DFT results

DFT (PBEsol) run on monolayer of SiS isostructural with SnS, optimized from a polar starting geometry (remark: not checked against measurements; the polarization's branch is taken from another method; another form is lower than the polar one) finished: 2D polarization (in-plane) = 632 pC/m, effective charge per metal atom averaged over the polar displacement = 4.2 e